Calculated properties

orthorhombic copper(II) molybdate(1 1 0) slab (Cmcm, #63), 9.6 Å thick film by HSE03 (remark: doubtful: the run may have ended in a false, metastable or unconverged electronic or spin state) -> electron affinity 5.08 eV
trigonal Ge2Sb2Se5 (P-3m1, #164), 2D sheet, 1L nanosheet by rev-vdW-DF2 -> electron affinity 4.87 eV
orthorhombic CsHO(1 0 0) slab (Pnma, #62), 11.0 Å thick film by HSE06 hybrid DFT -> electron affinity 0.62 eV
monoclinic PoHgSe2 (C2/m, #12), 2D sheet, 4-layer by HSE06+D3 -> electron affinity 4.28 eV
MnOF2 (P21/c), (010) surface, 4.9 Å film by HSE06 hybrid DFT -> electron affinity 5.10 eV
wurtzite-derived cadmium germanium nitride(0 1 0) slab, 6.9 Å thick film by DFT (PBEsol) -> electron affinity 4.71 eV
HfZrS2Te2 (Cm), sheet, 2 layers by r2SCAN+D3(BJ) -> electron affinity 4.99 eV
monoclinic La2YIn3Te6(0 1 0) slab (C2/m, #12), 13.3 Å thick film by BEEF-vdW -> electron affinity 3.28 eV